{"compound": "BaPbTe2", "space_group": "R3m", "method": "PBEsol", "harmonic mean of the directional hole effective masses [m0]": 0.790, "Voigt–Reuss–Hill shear modulus [GPa]": 17.25, "Young's modulus (Voigt–Reuss–Hill average) [GPa]": 44.70, "C11 [GPa]": 51.36, "C12 [GPa]": 26.02}
{"compound": "sodium cesium niobium oxide Na2CsNbO4", "space_group": "I-42m", "method": "GAM", "remark": "doubtful", "harmonic mean of the directional hole effective masses [m0]": 2.765}
{"compound": "CdMg2Se2Te", "space_group": "Cc", "method": "PBEsol", "remark": "doubtful", "harmonic mean of the directional hole effective masses [m0]": 0.379}
{"compound": "Br3FHNa5", "space_group": "Cm", "method": "r²SCAN", "remark": "doubtful", "harmonic mean of the directional hole effective masses [m0]": 4.190}
{"compound": "lutetium scandium oxide LuSc3O6", "space_group": "R3", "method": "HLE16", "remark": "doubtful", "harmonic mean of the directional hole effective masses [m0]": 2.823}
{"compound": "ScTiNO2", "space_group": "I212121", "method": "TM", "harmonic mean of the directional hole effective masses [m0]": 0.899}
{"compound": "Br6Cs2FrI3", "space_group": "C2/m", "method": "r2SCAN+D4", "remark": "doubtful", "harmonic mean of the directional hole effective masses [m0]": 1.477}
{"compound": "barium scandium lithium oxide Ba2ScLiO4", "space_group": "P4/mmm", "method": "LDA", "harmonic mean of the directional hole effective masses [m0]": 0.895, "Voigt–Reuss–Hill shear modulus [GPa]": 27.17, "Young's modulus (Voigt–Reuss–Hill average) [GPa]": 73.86, "C11 [GPa]": 199.3, "C12 [GPa]": 51.03}
{"compound": "ordered Mg0.8Hg0.2Te", "space_group": "R3m", "method": "r²SCAN", "harmonic mean of the directional hole effective masses [m0]": 0.274}
{"compound": "BaAgBiS3", "space_group": "P21/m", "method": "LDA", "remark": "doubtful", "harmonic mean of the directional hole effective masses [m0]": 1.424}
{"compound": "LiScPtSn intermetallic", "space_group": "F-43m", "method": "rMS-RPBEl", "harmonic mean of the directional hole effective masses [m0]": 0.318}
{"compound": "HgPb3Se2Te2", "space_group": "R-3m", "method": "BEEF-vdW", "harmonic mean of the directional hole effective masses [m0]": 0.800}
{"compound": "zirconium titanium platinum silicide ZrTiPt2Si2", "space_group": "P-4m2", "method": "r²SCAN", "harmonic mean of the directional hole effective masses [m0]": 0.571}
{"compound": "Ge3Si", "space_group": "P-4m2", "method": "GFN1-xTB (tight binding)", "remark": "doubtful: the gap is so narrow that the bands may be inverted", "harmonic mean of the directional hole effective masses [m0]": 0.070}
{"compound": "Cs3F2H4Na3", "space_group": "Amm2", "method": "r²SCAN", "harmonic mean of the directional hole effective masses [m0]": 1.370, "ω_max(Γ) of the simulation cell [cm-1]": 822.3}
{"compound": "Cs2SrCd2S4", "space_group": "C2/m", "method": "PBEsol", "harmonic mean of the directional hole effective masses [m0]": 0.848, "Voigt–Reuss–Hill shear modulus [GPa]": 15.32, "Young's modulus (Voigt–Reuss–Hill average) [GPa]": 38.65, "isotropic Poisson ratio (VRH)": 0.261, "polycrystalline longitudinal elastic wave velocity v_l [km s⁻¹]": 3.265}